Computed values

Q: What does r2SCAN+rVV10 shifted to the HSE06 gap give for C4H11NO2S [No. 31]?
A: The direct absorption edge (α = 1 μm⁻¹) is 8.05 eV, the theoretical absorption onset relative to the band gap is 0.35 eV, the direct absorption edge (α = 10 μm⁻¹) is 8.47 eV, the α at 589 nm (direct transitions only) is 0.00 per μm and the limiting efficiency of a 0.5-micrometre-thick solar cell based on the direct absorption spectrum is 0.0 %.

Task: estimate the DFT-r2SCAN result for Pd8Au2In [No. 12].
Answer: electronic density of states N(E_F) with SO coupling 0.78 per eV per atom

Q: What does DFT-HSE06 give for IrClF4 [P21]?
A: The theoretical energy gap is 1.53 eV.

Q: What does DFT-HSE06 give for BiScTeO6 [P-31c]?
A: The theoretical energy gap is 3.47 eV.

Task: estimate the r2SCAN shifted to the HSE06 gap result for Ba2LaOsO6 [No. 225].
Answer: static refractive index n(0) 2.20, high-frequency relative permittivity 4.84, n(589 nm) 2.34, direct absorption edge (α = 1 μm⁻¹) 2.82 eV, theoretical absorption onset relative to the band gap 0.87 eV and direct absorption edge (α = 10 μm⁻¹) 2.90 eV

Q: What does r2SCAN+SOC give for AgZnScCl6 [P-31c]?
A: The valence-band spin splitting is 0.00 meV, the valence-band spin-splitting coefficient α is 0.00 eV Å, the CB spin splitting is 0.00 meV and the coefficient α of the linear-in-k spin splitting in the conduction band is 0.00 eV Å.

Q: What does DFT-r2SCAN give for 1:2 ordered perovskite barium magnesium niobate?
A: The electron effective mass m* is 1.00 m_0.

Task: estimate the DFT-r2SCAN result for NaAgCl3 [No. 167].
Answer: atomic volume 23.6 Å3/atom